compound, symmetry, functional, remark, mixing enthalpy with respect to C2 La₂TaNbO₈ and C2 Y₂TaNbO₈ [meV per atom]
LaYTaNbO8, C2, HSE, doubtful: it includes the strain energy of another functional's geometry, 13.09